Formula & Symmetry & Method & Remark & Electron effective mass m* [m_0] \\
\hline
Al$_3$InBP$_5$ & Cm & DFT (PBE) & doubtful & 0.44 \\